First-principles data

| formula | symmetry | system | functional | remark | result |
|---|---|---|---|---|---|
| tetragonal VNi₂AgS₄ | #111 | ε_biax = +1% in the (001) plane | PBEsol+DMFT | - | computed energy gap 0.00 eV |
| monoclinic Bi₂Sc₆SbTe₃ | #12 | - | PET-OMat-S (machine-learned potential) | - | volume per atom 26.3 Å^3/atom |
| In2Al2BP5 | Cm | - | evGW0@r2SCAN | - | computed energy gap 1.54 eV |
| Au4B | R-3m | -1.6% biaxial strain in the (0001) plane | r²SCAN | - | volume per atom 16.1 Å^3/atom |
| Ti5Mo | P-3m1 | on the lattice of V5Mo | GGA-PBEsol | - | elastic stiffness coefficient c33 287.5 GPa; elastic stiffness coefficient c44 39.09 GPa; Poisson's ratio ν_H in the Hill approximation 0.458; polycrystalline longitudinal sound velocity 6.219 km/s; transverse acoustic velocity v_T in polycrystalline form 1.732 km/s; Θ_D (elastic) 248.2 K |
| hexagonal MgMoTiC | #186 | - | HSE | - | heat of formation -0.33 eV/atom |
| SrYLuF8 | C2/m | - | HSE | doubtful: the cells may differ in a second way, such as a distortion that only some of them made, so their differences needn't come from the stated change | energy per atom referenced to the C2 atomic arrangement -1.723 meV per atom |
| tetragonal ordered In₀.₈Ga₀.₂P₀.₈As₀.₂ | #119 | - | r²SCAN | - | conduction-band effective mass 0.07 m0 |
| trigonal Sn₂In₃Ni₄Sb | #156 | in the Pd₄In₃Sn₂Sb lattice | vdW-DF-C09 | - | electronic density of states near the Fermi level (within about 0.2 eV) 0.471 states/eV per atom |
| Pd2PtNi3 | R-3m | on the lattice of Co2PtNi3 | PBEsol+DMFT | - | computed energy gap 0.00 eV |
| tetragonal CoMgGe | #129 | - | HSE | - | electronic density of states near the Fermi level (within about 0.2 eV) 0.300 states/eV per atom; polycrystalline shear modulus in the Voigt-Reuss-Hill approximation 47.49 GPa; aggregate Young's modulus Y (VRH) 123.2 GPa; elastic stiffness coefficient c11 198.6 GPa; elastic stiffness coefficient c12 59.63 GPa; elastic stiffness coefficient c13 57.99 GPa |
| Sc2Co9Ga | P4/mmm | - | PBEsol+SOC | - | magnetization M 0.92 Bohr magnetons per atom |
| tetragonal Co₂NiTi | #123 | - | SCAN | doubtful: it relaxed to a cell whose proportions differ from the given one's by over 8% | magnetization M 0.47 Bohr magnetons per atom |
| In3GaTe4 | Pmmm | -0.8% uniaxial strain along [010] | GGA-PBEsol | - | electronic density of states near the Fermi level (within about 0.2 eV) 0.439 states/eV per atom; E(ε) − E(0) 0.257 meV per atom; uniaxial tensile stress (negative in compression) -0.514 GPa |
| monoclinic SiMnSe₄ | #12 | ε_biax = -1% in the (100) plane | HSE12s | - | computed energy gap 0.00 eV |
| orthorhombic ordered Cd₀.₆Zn₀.₄Se₀.₈Te₀.₂ | #44 | - | SevenNet-l3i5+D3(BJ) (machine-learned potential) | - | B_0 52 GPa |
| trigonal WTaSSe₃ | #164 | - | HSE06+D3(BJ) | - | computed energy gap 0.00 eV |
| orthorhombic VSi₂C₃ | #36 | Cmc21 site ordering, fraction of unlike pairs = 33% | optB86b-vdW | - | electronic density of states near the Fermi level (within about 0.4 eV) 0.310 states/eV per atom |
| rhombohedral V₂Mg₃S₈ | #166 | - | GGA-PBEsol | - | heat of formation -0.79 eV/atom |
| hexagonal ZnSnSSe | #186 | - | GGA-PBEsol | - | volume per atom 26.9 Å^3/atom |
| rhombohedral Ga₂Zn₃Se₆ | #146 | ε_biax = +2% in the (101̄0) plane | r²SCAN | - | volume per atom 24.6 Å^3/atom |
| rhombohedral MnBa₂B₂O₆ | #166 | - | r2SCAN+rVV10 | not the ground state | volume per atom 12.7 Å^3/atom |
| monoclinic MnSn₂Te₄ | #12 | ↑↑↓ | SOGGA | - | electronic density of states near the Fermi level (within about 0.4 eV) 0.458 states/eV per atom; spin polarisation near the Fermi level 2.97 %; largest atomic spin magnetic moment 3.506 Bohr magnetons; energy difference ΔE with respect to the FM-initialised solution -13.58 meV per Mn atom |
| rhombohedral In₆C₃N₂ | #166 | - | r²SCAN | - | elastic stiffness coefficient c33 185.3 GPa; elastic stiffness coefficient c44 49.78 GPa; Poisson's ratio ν_H in the Hill approximation 0.299; polycrystalline longitudinal sound velocity 5.182 km/s; transverse acoustic velocity v_T in polycrystalline form 2.773 km/s; Θ_D (elastic) 361.4 K |
| tetragonal Pt₂W₂TiTa₃ | #107 | - | LDA | doubtful: it includes the strain energy of another functional's geometry | heat of formation -0.36 eV/atom |
| Cs3ReO4 | I-42m | - | HSE | - | cell parameter a 6.760 Å; D_calc 5.480 g/cm3; mean nearest-neighbour distance 2.268 Å |
| SbSnPS6 | R3 | - | r²SCAN | - | conduction-band effective mass 0.33 m0 |
| LuV4Cu3O12 | Im-3 | - | r²SCAN | - | volume per atom 9.6 Å^3/atom |
| Cu2CoI4 | Fmm2 | - | r²SCAN | - | distance from Cu to its farthest first-shell neighbor 2.608 Å |
| hexagonal WTaN₂ | #187 | ε_biax = -1.2% in the (0001) plane | LDA | - | computed energy gap 0.00 eV |
| tetragonal gadolinium orthoniobate | - | under biaxial strain of +2.4% in the (001) plane, other dimensions fixed | GGA-PBEsol | - | largest atomic spin magnetic moment 6.788 Bohr magnetons; E(ε) − E(0) 14.37 meV per atom; mean biaxial stress (tension positive) 7.644 GPa |
| Mg4La4N4SO3 | Cm | +4.5% biaxial strain in the (001) plane | PET-OMAD-S+D3(BJ) (machine-learned potential) | - | E(ε) − E(0) 18.52 meV per atom; mean biaxial stress (tension positive) 3.730 GPa |